Calculated properties

| Compound | Case | Functional | Remark | Bond length I-Ti [Å] | Bond length I-Al (to the surface) [Å] | Height above the adsorbate-free surface's top heavy atom [Å] |
|---|---|---|---|---|---|---|
| bare NiAl(110) | I atom (bonded to Ti, and to Al of the surface; one of 2 alike) of intact adsorbed TiI4, coverage 1.08 per nm² | r2SCAN+rVV10 | at best metastable, as a reacted form is lower | 2.73 | 2.95 | 3.0 |